DFT results

Formula & Case & Theory & Remark & Molecular adsorption energy (negative if bound) [eV] \\
\hline
amorphous SiO$_{2}$ surface with an OH density of 4.1 nm⁻² & Mo(CO)6 adsorbed on a full inhibitor layer of butanoic acid (bound by nPrCOOH + OH* → C4H7O2* + H2O; 3.4 per nm²), less one molecule per cell,, in-plane cell area 1.45 nm² & rev-vdW-DF2//r2SCAN+rVV10 & not checked against measurements; one patch of a glass that a learned potential made; the slab has a lower form & -0.62 \\